Crystal, Case, Functional, Lowest optical phonon at the zone centre (negative if imaginary) [cm⁻¹]
L12 CrNi3, -1% uniaxial strain along [001], MEAM (force field), 187.1